{"compound": "Sn4Y10C3", "space_group": "I4/mmm, no. 139", "method": "r2SCAN", "real part of the dielectric constant at a wavelength of 633 nm": 6.9, "imaginary part of the dielectric function at 633 nm": 16}
{"compound": "CuFeCs2H6", "space_group": "P-3m1, no. 164", "method": "r2SCAN shifted to the HSE06 gap", "no(589 nm)": 1.89, "real part of the refractive index for E ∥ c at 589 nm": 2.51}
{"compound": "Mn5Mo2VB2", "space_group": "P4/mbm, no. 127", "method": "r2SCAN", "electronic DOS at the Fermi energy [per eV per atom]": 0.70}
{"compound": "Ga5Pt3La", "space_group": "Pnma, no. 62", "method": "r2SCAN", "Pt–Ga nearest-neighbor distance [Å]": 2.50, "La–Ga nearest-neighbor distance [Å]": 3.26}
{"compound": "CuNi3Ge", "space_group": "Cmcm, no. 63", "method": "r2SCAN", "unsigned quadrupole coupling constant (QCC) of Ge [MHz]": 10.8, "max. NQR freq. (Ge) [MHz]": 1.79}
{"compound": "InCrBF6", "space_group": "P1, no. 1", "method": "r2SCAN+U", "density of states effective mass for electrons [mₑ]": 3.2, "conduction-band effective DOS at 300 K [cm^-3]": 1.4e+20, "gap to the next-higher conduction band in the same spin channel [eV]": 1.28, "opposite-spin CB edge relative to the overall CB minimum [eV]": 0.76, "effective mass (holes) [mₑ]": 7.0, "mdh* [mₑ]": 11}
{"compound": "Na2Nb2Se3S", "space_group": "P3m1", "method": "r2SCAN", "convex hull distance ΔE_hull [meV/atom]": 7, "E_coh per atom [eV atom⁻¹]": 4.44, "theoretical density [g/cm³]": 5.26}
{"compound": "Al4HgO7", "space_group": "C2/c, no. 15", "method": "r2SCAN shifted to the HSE06 gap", "refractive index at 589 nm in a direction 20° from the a axis": 1.71, "refractive index along the b axis at 589 nm": 1.73, "refractive index at 36° from [001] at a wavelength of 589 nm": 1.77}
{"compound": "YZrSb", "space_group": "P4/nmm", "method": "r2SCAN+rVV10", "avg. Bader vol. (Y) [Å^3]": 18.1, "avg. Bader vol. (Zr) [Å^3]": 20.3, "avg. Bader vol. (Sb) [Å^3]": 37.4}
{"compound": "Zn2LaGeN", "space_group": "Cmcm, no. 63", "method": "r2SCAN", "formation energy per atom [eV atom⁻¹]": -0.6}
{"compound": "C3H7BaN3O3S3", "space_group": "P21/c", "method": "HSE06", "computed direct gap Eg^dir [eV]": 3.66, "computed band-gap energy (incl. SOC) [eV]": 3.58}
{"compound": "PdTl2ICl3", "space_group": "Amm2, no. 38", "method": "HSE06", "computed direct gap Eg^dir [eV]": 2.05, "computed band-gap energy (incl. SOC) [eV]": 1.52, "computed minimum vertical band gap in the presence of SOC [eV]": 1.86}
{"compound": "Rh3RuLa2", "space_group": "P63/mmc, no. 194", "method": "r2SCAN", "second-order elastic constant C11 [GPa]": 218, "second-order elastic constant C12 [GPa]": 108, "second-order elastic constant C13 [GPa]": 106, "second-order elastic constant C33 [GPa]": 228, "second-order elastic constant C44 [GPa]": 27.2}
{"compound": "AuRb4H2F", "space_group": "P2/m, no. 10", "method": "r2SCAN+rVV10", "avg. Bader vol. (Rb) [Å^3]": 29.8, "avg. Bader vol. (Au) [Å^3]": 44.7, "avg. Bader vol. (H) [Å^3]": 21.8, "avg. Bader vol. (F) [Å^3]": 21.3}
{"compound": "L12 Pb3La", "space_group": "Pm-3m, no. 221", "method": "r2SCAN", "real part of the dielectric constant at a wavelength of 633 nm": -17, "imaginary part of the dielectric function at 633 nm": 22}
{"compound": "Ba3CaPu2O9", "space_group": "P321", "method": "r2SCAN+U", "Pu-projected spin moment magnitude from a calculation with spin-orbit coupling [Bohr magnetons]": 2.55}